Calculated properties

According to r2SCAN shifted to the HSE06 gap + SOC, rhombohedral AsBr6Li2Tl in R-3 has a refractive index at long wavelengths of 2.19, an electronic permittivity of 4.78, a refractive index at 589 nm of 2.35, a birefringence at long wavelengths of 0.046, a birefringence at 589 nm of 0.055 and a Abbe number of 7.9.